Formula  Symmetry  System  Method  Remark  Result
In$_{4}$Ga$_{4}$S$_{3}$Se$_{5}$  P3m1, #156  +6.75% shear strain between [1-100] and [0001]  PBE+D3  doubtful: the cell's symmetry or starting geometry may have kept it from a lower structure  calculated smallest direct gap 0.593 eV
Nb8Al2C3N3  P-3m1  +2.25% uniaxial strain along [0001]  MACE-MPA-0 (machine-learned potential)  -  energy relative to the unstrained cell 3.991 meV/atom; uniaxial stress, positive in tension 4.382 GPa
Bi2Te3  R-3m  -0.75% biaxial strain in the (0001) plane  GFN1-xTB (tight binding)  -  energy relative to the unstrained cell 0.441 meV/atom; mean in-plane stress, positive in tension -0.318 GPa
La$_{2}$ScYO$_{6}$  P2$_{1}$/c, #14  -  DFT (PBEsol)  -  volume 14.0 Å³ per atom